DFT results

Ni₃Ag₅ (Cmmm, orthorhombic) (magnetic moments reversed on every other (100) plane) was studied in r2SCAN meta-GGA (remark: doubtful: it includes the strain energy of another functional's geometry), where its energy with respect to the ferromagnetically initialized state equals -1.05 meV per Ni atom. Within DD-RSH-CAM, scheelite-type YVO4 (I41/a) (-3% uniaxial strain along [001]) is found to have a calculated smallest valence-to-conduction band gap at the same k-point of 5.745 eV. In the lab, unstrained YVO4 (I41/amd) shows a band gap of 3.8 eV.